Calculations on Pt3Cd3SnSb in Pmm2 (on the lattice of Pt3Zn3SnSb) with DFT-PBE yield a ⟨d_NN⟩ of 2.728 Å and an avg. NN distance at the Cd site (12 neighbors) of 2.927 Å. Calculations on Al2In2Sb3As in R3m (at the lattice parameters of Ga2Al2Sb3As) with DFT-PBE yield a ⟨d_NN⟩ of 2.594 Å and an avg. NN distance at the In site (4 neighbors) of 2.695 Å. With DFT-PBEsol, we obtain for hexagonal WC in P-6m2 (on the lattice of WN) a ⟨d_NN⟩ of 2.185 Å and an avg. NN distance at the C site (6 neighbors) of 2.185 Å. With PBE+D3(BJ), we obtain for Mo2SSe3 in P3m1 (+4.5% shear strain between [1-100] and [11-20]) a ⟨d_NN⟩ of 2.469 Å, a shortest S nearest-neighbour distance of 2.395 Å and a longest S bond length in the first coordination shell of 2.429 Å. With DFT (r2SCAN), we obtain for a nanosheet of Mo2S3Se a ⟨d_NN⟩ of 2.432 Å, a z_max − z_min of the atomic positions of 3.432 Å, an a of 3.204 Å, a unit cell dimension b of 5.807 Å and an avg. NN distance at the Mo site (6 neighbors) of 2.474 Å. With DFT-PBE, we obtain for TiTaSiGe in Cm (+3.6% shear strain between [001] and [010]) a ⟨d_NN⟩ of 2.588 Å, a shortest Si nearest-neighbour distance of 2.550 Å and a longest Si bond length in the first coordination shell of 2.842 Å. With DFT-PBEsol, we obtain for GaInZn3O6 in R3m (+3.6% axial strain along [1-100] at fixed cross-section) a ⟨d_NN⟩ of 1.988 Å, a shortest Zn nearest-neighbour distance of 1.968 Å and a longest Zn bond length in the first coordination shell of 2.028 Å. Calculations on Mn3PrC2 in P6/mmm (at the lattice parameters of PrRu3C2) with DFT-PBE yield a ⟨d_NN⟩ of 2.271 Å and an avg. NN distance at the Mn site (4 neighbors) of 2.149 Å. With DFT-PBEsol, we obtain for NiPtGeSi in Pmn2_1 ((001)-plane biaxial strain: +2.4%, cell clamped out of plane) a ⟨d_NN⟩ of 2.429 Å, a shortest Ni nearest-neighbour distance of 2.398 Å and a longest Ni bond length in the first coordination shell of 3.098 Å. With DFT-PBEsol, we obtain for a nanosheet of TaSe2 a ⟨d_NN⟩ of 2.585 Å, a z_max − z_min of the atomic positions of 3.312 Å, an a of 3.438 Å and an avg. NN distance at the Se site (3 neighbors) of 2.585 Å. With DFT-PBEsol, we obtain for cubic Ag2O in Pn-3m (+1.2% shear strain between [001] and [110]) a ⟨d_NN⟩ of 2.038 Å, a shortest Ag nearest-neighbour distance of 2.038 Å and a longest Ag bond length in the first coordination shell of 2.039 Å. With DFT-PBEsol, we obtain for hexagonal diamond Si ((0001)-plane biaxial strain: +4.5%, cell clamped out of plane) a ⟨d_NN⟩ of 2.398 Å, a shortest Si nearest-neighbour distance of 2.398 Å and a longest Si bond length in the first coordination shell of 2.430 Å. Calculations on CrMoB8 in C2/m (+1.6% axial strain along [010] at fixed cross-section) with DFT-PBEsol yield a ⟨d_NN⟩ of 1.829 Å, a shortest B nearest-neighbour distance of 1.744 Å and a longest B bond length in the first coordination shell of 2.279 Å. With DFT-PBEsol, we obtain for ZrTiO4 in Cmmm (at the lattice parameters of HfZrO4) a ⟨d_NN⟩ of 2.048 Å and an avg. NN distance at the Ti site (6 neighbors) of 2.037 Å. Calculations on Au2V3S6Te in P-62m (on the lattice of Ag2V3S6Te) with DFT (r2SCAN) yield a ⟨d_NN⟩ of 2.402 Å and an avg. NN distance at the Au site (2 neighbors) of 2.531 Å. Calculations on AsI3 in R-3 (+0.8% uniaxial strain along [1-100]) with r2SCAN+D3(BJ) (remark: doubtful) yield a ⟨d_NN⟩ of 2.666 Å, a shortest As nearest-neighbour distance of 2.665 Å and a longest As bond length in the first coordination shell of 3.229 Å. With DFT-PBE, we obtain for Ti4WC5 in R-3m (+1.6% biaxial strain in the (0001) plane, other dimensions held) a ⟨d_NN⟩ of 2.186 Å, a shortest W nearest-neighbour distance of 2.191 Å and a longest W bond length in the first coordination shell of 2.191 Å. With DFT-PBEsol, we obtain for Cu3Ir in I4/mmm (at the lattice parameters of NiCu3) a ⟨d_NN⟩ of 2.492 Å and an avg. NN distance at the Ir site (12 neighbors) of 2.500 Å. With DFT-PBEsol, we obtain for NaFeO2 in C2/m (+2% biaxial strain in the (001) plane, other dimensions held) (remark: doubtful) a ⟨d_NN⟩ of 2.113 Å, a shortest O nearest-neighbour distance of 2.020 Å and a longest O bond length in the first coordination shell of 2.124 Å. Calculations on M'-YTaO4 in P2/c (+2.25% shear strain between [010] and [100]) with DFT-PBE yield a ⟨d_NN⟩ of 1.990 Å, a shortest Ta nearest-neighbour distance of 1.884 Å and a longest Ta bond length in the first coordination shell of 2.237 Å. With DFT-PBE, we obtain for FeLiO2 in P6_3mc ((0001)-plane biaxial strain: +1.5%, cell clamped out of plane) (remark: not the ground state) a ⟨d_NN⟩ of 2.079 Å, a shortest Fe nearest-neighbour distance of 2.061 Å and a longest Fe bond length in the first coordination shell of 2.077 Å. Calculations on Ni3PtGeSi3 in Pm (+3% axial strain along [100] at fixed cross-section) with DFT-PBEsol yield a ⟨d_NN⟩ of 2.339 Å, a shortest Ni nearest-neighbour distance of 2.258 Å and a longest Ni bond length in the first coordination shell of 2.851 Å. Calculations on Zr4S5Se3 in Cm (at the lattice parameters of Sn4S5Se3) with DFT-PBEsol yield a ⟨d_NN⟩ of 2.588 Å and an avg. NN distance at the Zr site (6 neighbors) of 2.608 Å. With DFT-PBEsol, we obtain for Ba2BiTaO6 in Amm2 (on the lattice of Pb2BiTaO6) a ⟨d_NN⟩ of 2.149 Å and an avg. NN distance at the Ba site (3 neighbors) of 2.772 Å. Calculations on In3GaTe2Se2 in P3m1 (-4.5% uniaxial strain along [1-100], other dimensions held) with PBE+D3(BJ) yield a ⟨d_NN⟩ of 2.672 Å, a shortest Ga nearest-neighbour distance of 2.609 Å and a longest Ga bond length in the first coordination shell of 2.669 Å. With DFT-PBE, we obtain for a sheet of ZrSnSe4 a ⟨d_NN⟩ of 2.712 Å, a z_max − z_min of the atomic positions of 3.201 Å, an a of 3.783 Å, a unit cell dimension b of 6.766 Å and an avg. NN distance at the Zr site (6 neighbors) of 2.715 Å. Calculations on V3TiO8 in C2/m ([100]–[010] shear strain: +2.25%) with DFT-PBEsol yield a ⟨d_NN⟩ of 1.899 Å, a shortest O nearest-neighbour distance of 1.885 Å and a longest O bond length in the first coordination shell of 1.965 Å. With DFT (r2SCAN), we obtain for CuAl in P-1 (+2% axial strain along [001] at fixed cross-section) a ⟨d_NN⟩ of 2.467 Å, a shortest Al nearest-neighbour distance of 2.410 Å and a longest Al bond length in the first coordination shell of 3.056 Å. Calculations on CoTi5Sb2 in I4/mcm ((100)-plane biaxial strain: +3%, cell clamped out of plane) with DFT-PBE yield a ⟨d_NN⟩ of 2.644 Å, a shortest Co nearest-neighbour distance of 2.592 Å and a longest Co bond length in the first coordination shell of 2.609 Å. With DFT-PBE, we obtain for L10 ZnPt ((001)-plane biaxial strain: -3.6%, cell clamped out of plane) a ⟨d_NN⟩ of 2.640 Å, a shortest Pt nearest-neighbour distance of 2.640 Å and a longest Pt bond length in the first coordination shell of 2.771 Å. With DFT-PBEsol, we obtain for a nanosheet of FeAlP2S6 (-2.4% uniaxial strain along the shortest lattice vector) a ⟨d_NN⟩ of 2.130 Å, a z_max − z_min of the atomic positions of 3.044 Å, a shortest Fe nearest-neighbour distance of 2.430 Å, a longest Fe bond length in the first coordination shell of 2.461 Å and an in-plane lateral strain of 0.775 %. With DFT-PBE, we obtain for MoWN2 in P-3m1 (-4.5% axial strain along [1-100] at fixed cross-section) a ⟨d_NN⟩ of 2.155 Å, a shortest Mo nearest-neighbour distance of 2.159 Å and a longest Mo bond length in the first coordination shell of 2.166 Å.